Computed values

N12 gives Br substituting for S (site 1 of 4) in Ga8TeSe3S4 (space group Pm) (1 in 8) (remark: doubtful: it includes the strain energy of another functional's geometry) a substitution energy of 1.18 eV. LDA gives S_{O} (site 4 of 4) in β-Li₃TaO₄ (on 1 of 16 sublattice sites) (remark: doubtful: it includes the strain energy of another functional's geometry) a substitution energy of 4.26 eV. PBEsol predicts that Sb_{Co} in Mn₂CoAl (space group F-43m) (on 1 of 8 sublattice sites) (remark: doubtful) has a substitution energy of 3.19 eV. r²SCAN+SOC gives Se_{S} (next to 5 Cd and 1 Sn) in Cd₃SnS₄ (space group P4/mmm) (on 1 of 16 sublattice sites) (remark: doubtful: it includes the strain energy of another functional's geometry) a substitution energy of 0.15 eV. PBEsol gives Te_{S} (4-fold site) in RuCo₈S₈ (space group I4/mmm) (on 1 of 16 sublattice sites) a substitution energy of 1.61 eV. TM gives Ir_{Co} (next to 6 Sc and 3 Zn) in ScCoZn (space group P31m) (on 1 of 9 sublattice sites) (remark: doubtful: it includes the strain energy of another functional's geometry) a substitution energy of -1.02 eV. PET-OMat-S (machine-learned potential) gives Zr_{In} in ZnInAlTe₄ (space group I-4) (on 1 of 5 sublattice sites) a substitution energy of -0.15 eV. TM gives Cr_{Co} in TaCo₂ (space group Fd-3m) (on 1 of 16 sublattice sites) (remark: doubtful: it includes the strain energy of another functional's geometry) a substitution energy of 0.22 eV. r²SCAN gives Fe_{Cu} (site 1 of 4) in Mg₃ZrCu₈ (space group P3m1) (on 1 of 24 sublattice sites) a substitution energy of 0.81 eV. HSE06 gives W_{Mo} (site 1 of 3) in Mo₃VS₃Te₅ (space group P1) (on 1 of 6 sublattice sites) (remark: doubtful: it includes the strain energy of another functional's geometry) a substitution energy of 0.38 eV. LDA gives Mn_{Cu} in L10 AuCu (space group P4/mmm) (on 1 of 16 sublattice sites) (remark: doubtful: it includes the strain energy of another functional's geometry) a substitution energy of 0.57 eV. HSE06 gives Se substituting for S in CuIn2AsS2 (space group I-4m2) (1 in 10) a substitution energy of 0.04 eV.